Computed values

When PdSeO3 [P21/m] (-0.8% biaxial strain in the (001) plane) is calculated with r2SCAN+rVV10, the calculated smallest direct gap is 1.621 eV. We ran r2SCAN+D3(BJ) on BrGaI2 [C2/m] (at 1.5 gigapascals) and found that its calculated smallest direct gap is 2.714 eV. When Al2As3In2P [R3m] is calculated with LDA, the calculated smallest direct gap is 0.786 eV. When IrPTe [P2_13] is calculated with r2SCAN, the calculated smallest direct gap is 1.801 eV. We ran HSE06 on Ba2GeO6Zr [Fm-3m] and found that its calculated smallest direct gap is 5.757 eV. We ran r2SCAN on K3NbSe4 [I-43m] and found that its calculated smallest direct gap is 1.999 eV. When Al2AsB2P3 [P3m1] is calculated with r2SCAN+D3(BJ), the calculated smallest direct gap is 0.517 eV. When Au2SiTe3 [Cmc2_1] is calculated with LDA, the calculated smallest direct gap is 1.261 eV. We ran HSE06+D3(BJ) on alpha-mercury(II) sulfide (-4.5% (10-10) biaxial strain, out-of-plane dimension fixed) and found that its calculated smallest direct gap is 1.921 eV. In experiments on unstrained HgS (cinnabar (alpha), P3121), the band gap is 2.1 eV (direct). When Al5AsSb4 [R3m] (ε = +3% along [1-100], all other strain components zero) is calculated with LDA, the calculated smallest direct gap is 0.213 eV. We ran HSE03 on barium monoferrite (BaFe2S4) [I4/m] and found that its calculated smallest direct gap is 2.507 eV and its highest spin moment of any atom is 3.663 μ_B. We ran DD-r2SCANH on TiSi3C4 [Pmm2] (-0.5% biaxial strain in the (001) plane) and found that its calculated smallest direct gap is 2.391 eV.